{"compound": "InAlP2 (P-4m2) with C on 6.25% of the In sites (6.8×10²⁰ cm⁻³)", "system": "ordered alloy, periodic array of neutral dopants, at the undoped r2SCAN lattice, site symmetry m, no spin-orbit coupling", "method": "r2SCAN meta-GGA", "remark": "not checked against measurements; another form is close in energy, and other methods may prefer it", "theoretical mean energy of the minority-spin C p level in the gap (above the valence band edge) [eV]": 1.46, "theoretical bottom of the minority-spin C p level in the gap (above the valence band edge) [eV]": 1.39, "theoretical top of the minority-spin C p level in the gap (above the valence band edge) [eV]": 1.52, "filling of the minority-spin C p level in the gap [%]": 0.0, "share on C of the minority-spin C p level in the gap [%]": 33}
{"compound": "layered hexagonal (held flat) Al0.75Sc0.25N with Si on 6.25% of the cation sites and compensating vacancies on 2.08% of the cation sites", "system": "clamped to the wurtzite phase's (0001) plane at +1% biaxial strain, one quasi-random Al32Sc12Si3N48 cell", "method": "r²SCAN+rVV10", "mean Bader charge of Al [e]": 2.52, "mean Bader charge of Sc [e]": 1.86, "mean Bader charge of Si [e]": 3.15, "mean Bader charge of N [e]": -2.34}